DFT (r2SCAN) predicts that the (110) surface of pyrite-type SiAs2 (Pa-3) (ending in As over Si2As2) has a γ_surf of 0.68 J/m2. r2SCAN+rVV10 predicts that the (011) surface of SrYAgSe3 (Cmcm) (ending in Ag over Se) has a γ_surf of 0.60 J/m2. DFT (r2SCAN) predicts that a (101)-oriented tetragonal zirconia surface (terminated by O over O and 2 Zr) has a γ_surf of 1.24 J/m2. In experiments on ZrO2 (tetragonal, P42/nmc), the mean surface energy is 0.9 J/m² (nanostructure, surface enthalpy, nanocrystalline samples, area from XRD crystallite size, oxide melt solution calorimetry). DFT (r2SCAN) predicts that the (001) surface of Ca5Au3 (I4/mcm) (ending in half a plane of Au over 2 Ca) has a γ_surf of 0.58 J/m2. DFT (r2SCAN) gives a (103)-oriented tetragonal Ag3 Mg4 surface (I4/mmm) (terminated by Ag over Mg, Mg, Ag and Mg) a γ_surf of 1.06 J/m2. DFT (r2SCAN) gives the (001) surface of orthorhombic plutonium monosilicide (PuSi) (Pnma) (terminated by PuSi over PuSi) a γ_surf of 1.34 J/m2. DFT (r2SCAN) predicts that a (101)-oriented orthorhombic Nd1 P1 S1 surface (Pnma) (terminated by Nd over Nd and S) has a γ_surf of 0.66 J/m2. DFT (r2SCAN) gives a (001)-oriented tetragonal Mn1 Rh2 Zr1 surface (P4/mmm) (terminated by half a layer of Rh over ZrMn) a γ_surf of 2.32 J/m2. DFT (r2SCAN) gives the (10-10) surface of NiCoAsO6 (P-31c) (ending in AsO2 (out of CoAsO4) over CoO2 (out of CoAsO4) and Ni2O4) a γ_surf of 1.20 J/m2. DFT (r2SCAN) gives a (001)-oriented tetragonal La2 N6 Sr1 Ta2 surface (I4/mmm) (terminated by half a layer of Sr over 2 N) (remark: The ionisation energy lies outside the usual range, so it may be wrong) a γ_surf of 1.07 J/m2. DFT (r2SCAN) gives a (100)-oriented tetragonal Co1 Ge1 Mg1 surface (P4/nmm) (terminated by Co1 Ge1 Mg1 over Co1 Ge1 Mg1) a γ_surf of 1.39 J/m2. DFT (r2SCAN) predicts that the (0001) surface of MgIr3Si7 (R-3c) (ending in half a plane of Mg over 3 Si) has a γ_surf of 1.56 J/m2. DFT (r2SCAN) gives the (110) surface of CrH2 (I4/mmm) (ending in half a plane of H over Cr) a γ_surf of 1.09 J/m2. DFT (r2SCAN) predicts that a (10-14)-oriented rhombohedral LaCuO3 surface (terminated by O over LaCuO) has a γ_surf of 1.23 J/m2. DFT (r2SCAN) predicts that the (101) surface of Na2SnO3 (C2/c) (ending in O over Na2SnO) has a γ_surf of 0.81 J/m2. DFT (r2SCAN) predicts that a (001)-oriented orthorhombic Ca1 Ge1 Mg1 surface (Pnma) (terminated by Ca over Ge) has a γ_surf of 0.91 J/m2.